First-principles data

Compound  Space group  System  Theory  Remark  Result
AlF3  -  recoiling F atom, α-AlF3 structure, bonded to 2 Al, 176-atom cell at 0 K, kicked along [0.7 0.3 -1 0.95], 28° from pointing at a bonded neighbour, on a line that passes 0.8 Å from the F atom 5.0 Å ahead, one trajectory after a recoil of 42.8 eV  PBEsol on r2SCAN geometries  not checked against measurements  total formation energy of the relaxed residual defects 5.35 eV
the aqueous cleavage of the Y-O bond of Y(OH)2(H2O)-OY(OH)2(H2O) (a cluster model of Y2O3) by H2O2 (keeping its O-O bond)  -  3 further explicit waters, etchant at 1 mol/L, a path on which the metal first binds the new group  ωB97M-V/C-PCM//B3LYP-D4  this method missed its lab check; includes the metal's uptake of water; the metal may hold too few waters; forms with a further bridge, which can be much lower, were left out  Gibbs free energy of the reactant complex relative to the separated reactants at 25 °C -112.9 kJ/mol; G_rel of the 1st TS (forming Y–O bond, 25 °C, zero at separated reactants) -97.0 kJ/mol; G_rel of the intermediate after coordination of a new non-water ligand to the metal and before bond cleavage (25 °C, reference: separated reactants) -152.3 kJ/mol; Gibbs free energy of TS2 (Y–O bond cleavage) relative to the separated reactants at 25 °C -91.4 kJ/mol; Gibbs free energy of the product complex relative to the separated reactants at 25 °C -116.0 kJ/mol
2H-AlN  -  nitrogen vacancy complexed with the hydrogen interstitial, charge -2, Cs symmetry, local vibrational mode: the 3rd highest of 3  HSE06 at r2SCAN's lattice  -  mode frequency (harmonic) 1172 cm⁻¹
amorphous indium gallium oxide with an atomic In:Ga ratio of 1:2  -  O atom (of a hydroxyl; neighbours Ga at 1.85 Å (which has 4 O), In at 2.35 Å (6 O), In at 2.49 Å (6 O); H at 1.013 Å; 1.01 Å from the defect) at interstitial H (charge +1; as a hydroxyl; nearest metals Ga at 2.4 Å, In at 2.8 Å, Ga at 2.8 Å, In at 3.0 Å and Ga at 3.1 Å)  r2SCAN with half a core hole  such values missed their lab check; a learned potential made the glass  chemical shift of the O K absorption edge onset vs. the same atom with the defect absent 2.04 eV; shift in the center of gravity of the O K-edge absorption relative to the same atom without the defect 1.47 eV
orthorhombic (Pca2_1) Hf0.5Zr0.5O2(001) ferroelectric capacitor with Mo(110) electrodes at zero bias  -  8-cation-plane ordered-alloy film, bcc Mo electrodes strained to the film's in-plane lattice, abrupt monodomain model, P referenced to cubic fluorite, top electrode's interfacial plane replaced by Ta, polarization directed toward the top interface  HSE06 band edges on the r2SCAN+rVV10 line-up  this method missed its lab check  Φn (P pointing away from the interface) 1.98 eV; electron barrier height for polarization directed toward the interface 1.63 eV; p-type SBH (polarization away from the interface) 3.79 eV; Φp (P pointing toward the interface) 4.14 eV
reaction Ir(C2H4)2(acac)(g) + 7 H2O(g) → Ir(s) + 9 CO(g) + 29/2 H2(g)  -  acac: acetylacetonate  ωB97M(2) with measured sublimation enthalpies  the same calculation in ωB97M-V missed its lab check  reaction enthalpy at 298 K 10.41 eV
zinc-blende ZnS  F-43m  Si on S's site, in the growth that favours it most, with chemical potentials relative to the elements of 0 eV for Si and -1.97 eV for S  r2SCAN with HSE06 band edges  not checked against measurements  formation energy (charge +2, Fermi level at VBM) 1.25 eV; formation energy (charge +1, Fermi level at VBM) 1.87 eV; formation energy (charge 0, Fermi level at VBM) 2.91 eV; formation energy (charge -2, Fermi level at VBM) 7.32 eV; formation energy with the Fermi level at midgap 2.91 eV
reaction of the SiGe model cluster SiH2(OH)-GeH3 with OH⁻ and N(CH3)4⁺ in water that breaks the Si–Ge bond  -  associative mechanism, 3 additional explicit waters, preformed etchant complex at 1 mol/L  ωB97M-V/C-PCM//B3LYP-D4  this method missed its lab check; the change with temperature is unreliable; ωB97M-V's barriers for Ge and SiGe are far above those from measured etch rates  log10(k_Eyring/s⁻¹) per bond at 80 °C with 1 mol/L pre-associated etchant 4.8
monoclinic ZrO2  P21/c  Ga on Zr's site next to Ta on Zr's site, in its lowest form at each charge  hybrid DFT (HSE06)  not checked against measurements  lowest eigenvalue of the elastic dipole tensor in charge state 0 (positive for lattice expansion) -14.8 eV; P2 (q = 0), elastic dipole tensor eigenvalue with P1 ≤ P2 ≤ P3 (positive for expansion) -9.7 eV; P1 in the 0 charge state (elastic dipole principal values ordered P1 ≥ P2 ≥ P3, positive for dilatation of the crystal) -3.9 eV
an O vacancy with added N near the interface of amorphous Al2O3 on amorphous InGaZnO4  -  2.0 Å into the amorphous Al2O3 from interface 2  hybrid DFT (HSE06)  one site in one model; this method missed its lab check  (+1/0) charge transition level above the a-InGaZnO4 VBM 1.95 eV
interstitial O in amorphous In-Ga-Zn oxide (In:Ga:Zn = 2:1:1)  -  mean over sites  r2SCAN + transition-state theory  a learned potential made the glass; not checked against measurements; it may sooner change its charge at most sites; a lower hop is often missed  lg of the lowest-barrier migration-hop rate of the surplus oxide ion in s⁻¹, charge -2, at 100 °C 0.7; lg of the lowest-barrier migration-hop rate of the surplus oxide ion in s⁻¹, charge -2, at 250 °C 4.3
As-site-doped GaAs (F-43m) with 6.9×10²⁰ Sn atoms per cm³ (3.12% of that sublattice)  -  without spin-orbit coupling, periodic arrangement of neutral dopant atoms, undoped bulk r2SCAN cell dimensions  DFT (r2SCAN)  the same calculation in HSE06 missed its lab check  computed band-gap change ΔEg for jellium hole doping of the pure host to the same carrier concentration 0.006 eV; optical bandgap increase of the undoped host with as many holes in a homogeneous neutralizing background 0.422 eV; m*_opt (undoped host + jellium, same hole concentration) 0.411 m_e; unscreened plasma energy of the undoped host at the same hole concentration with a jellium background 1.52 eV
cubic InAl3P4  P-43m  germanium substitutional on indium, atomically ordered alloy  DFT (r2SCAN)  this charge state isn't settled  dNN(Ge–P) at q = 0 2.45 Å; distance of the Ge atom from the lattice site, charge 0 0.00 Å
amorphous indium gallium oxide with an atomic In:Ga ratio of 1:1  -  O atom (neighbours Ga at 1.85 Å (which has 4 O), Ga at 1.88 Å (5 O), In at 2.21 Å (5 O); 3.9 Å from the defect) at an O vacancy (charge +2; the missing O was bonded to 2 In and 1 Ga; nearest metals In at 2.1 Å, In at 2.7 Å, Ga at 3.0 Å, Ga at 3.0 Å and Ga at 3.2 Å)  DFT (r2SCAN)  such values missed their lab check; a learned potential made the glass; includes a lasting rearrangement of the glass  ¹⁷O quadrupolar coupling constant C_Q -3.85 MHz; ηQ 0.70
hydrated HF2⁻ cleaving the Ge-Ge bond of Ge(OGeH3)2(GeH3)-GeH3, a cluster model of Ge under its native oxide  -  with 3 extra water molecules treated explicitly, 1 mol L⁻¹ etchant, direct pathway involving no adduct  ωB97M-V/C-PCM//B3LYP-D4  this method missed its lab check; the change with temperature is unreliable; ωB97M-V's barriers for Ge and SiGe are far above those from measured etch rates  log10(k_Eyring/s⁻¹) per bond at 80 °C with 1 mol/L etchant -5.7
H interstitial close to the Si(001)/Al2O3 interface  -  1.0 Å into the amorphous Al2O3 from interface 2, the lower (001) face of Si against Al2O3, bonded to 1 O at charge +1, bonded to 1 Si at charge -1, Fermi level at the VBM of Si, against H2 molecules  hybrid DFT (HSE06)  one site in one model; not checked against measurements  defect formation energy in charge state +1 -0.59 eV
reaction Al(CH3)3* → Al(CH3)2* + CH3* on Al/Co-terminated CoAl(110) precovered with 6.6 CO per nm²  -  lateral cell area: 0.91 nm²  harmonic transition-state theory on rev-vdW-DF2  this method missed its lab check on clean surfaces' barriers; the layer rearranges into a higher form than its reference, and a lower one may exist; no saddle, as the path falls straight to the products; DFT didn't follow the whole path  log10 of the site-normalized backward rate constant in s⁻¹ at unit coverages, 300 °C 2.1; log10 of the reactive sticking coefficient at 300 °C, neglecting site blocking by the layer -2.0
N diffusion along the Σ11 (332)[1-10] symmetric tilt grain boundary in bcc Mo  -  -  DFT (PBEsol)  the same calculation in r2SCAN missed its lab check  substitutional N energy relative to the most stable N site there 2.34 eV; interstitial nitrogen energy relative to the most stable nitrogen state there 0.00 eV
amorphous Ga-Zn oxide (Ga:Zn = 2:1)  -  O atom (neighbours Ga at 1.81 Å (which has 4 O), Ga at 1.84 Å (5 O), Zn at 2.06 Å (4 O); 3.53 Å from the defect) at an O vacancy (charge 0; the missing O was bonded to 2 Ga and 1 Zn; nearest metals Ga at 1.4 Å, Ga at 1.6 Å, Zn at 2.4 Å, Ga at 3.1 Å and Ga at 3.3 Å)  DFT (r2SCAN)  such values missed their lab check; a learned potential made the glass  ¹⁷O quadrupolar coupling constant C_Q -4.67 MHz; ηQ 0.81
monoclinic InGaZnO4  P2/m  hafnium substitutional on indium complexed with a lithium substitutional on zinc, Ga and Zn ordered in rows, charge +1, spin 1/2, on the In site with 6 O at a mean 2.19 Å, about C1 symmetry, nucleus: O with 2 Ga at 1.91 to 2.11 Å and 2 Zn at 1.98 to 2.02 Å, 2.67 Å from the atom with the most spin  DD-PBE0 on HSE06 geometries  -  isotropic hyperfine parameter a for ¹⁷O -6.78 MHz; anisotropic ¹⁷O hyperfine coupling constant b (A∥ = a + 2b) -8.46 MHz; ¹⁷O NQCC -2.29 MHz; Voronoi atomic spin population ρ 0.045 electrons
hydroxyl-terminated monoclinic HfO2(-111) with 2.3 terminal and 2.3 bridged OH per nm²  -  band of the bend of OH bonded to two Hf (the highest in wavenumber of 7 such; one mode per cell) at the reacting site before the step O-H* + O-Hf(OH)3* → (O)2Hf(OH)2* + H2O (earlier: HfCl4 binds at O-H and loses Cl as HCl, then H2O replaces the grafted group's Cl with OH, releasing HCl (three times)), A_cell = 1.3 nm²  DFT (PBEsol)  such values missed their lab check in r2SCAN+rVV10  harmonic normal-mode frequency 1152 cm⁻¹
Q³ α-cristobalite SiO2(101) surface (4.9 SiOH nm⁻²)  -  loss peak (mostly the O-H stretch of hydrogen-bonded OH bonded to Hf and Si) in the infrared difference spectrum (after less before, reacting groups only, field normal to the surface, 20 cm-1 line width) of the step O-HfI3* + NH3 → O-HfI2(NH2)* + HI (earlier: HfI4 binds at O-H and loses I as HI), A_cell = 1.6 nm²  r2SCAN+rVV10  not checked against measurements; the product may have lower forms  equivalent single-line IR intensity of the bleach (peak-height basis, per cell) 2.0 km/mol
ZrF3-NH2 + HF reaction in water (Zr–N cleavage, cluster model of an oxidized Zr nitride surface)  -  1 M etchant, 3 more waters treated explicitly, bond from the metal to the incoming group forms first  LC-ωPBE-D3(BJ)/SMD//B3LYP-D4  this method missed its lab check; the change with temperature is unreliable; the metal has fewer neighbors than in many solids, so may react far more easily than its film; the metal may hold too few waters; ωB97M-V's barriers on metals are below measured ones  log10(k_Eyring/s⁻¹) per bond at 80 °C with 1 mol/L etchant 5.9
amorphous-phase GeO2  -  one H2O molecule, TS geometry at one supercell's bottleneck, centred 2.43 Å from the nearest atom of the empty host, with a closest H–O contact of 1.84 Å  r2SCAN+rVV10  a learned potential made the glass; the gas only turns or shifts at the saddle; a lower path may be missing  highest harmonic frequency of the guest (host atoms fixed) 3780 cm⁻¹; 2nd highest harmonic frequency of the guest (host atoms fixed) 3660 cm⁻¹; ω_harm of the guest (3rd highest mode, fixed host) 1660 cm⁻¹; guest harm. vib. freq. (4th highest, glass fixed) 560 cm⁻¹; guest harm. vib. freq. (5th highest, glass fixed) 510 cm⁻¹; guest harm. vib. freq. (6th highest, glass fixed) 270 cm⁻¹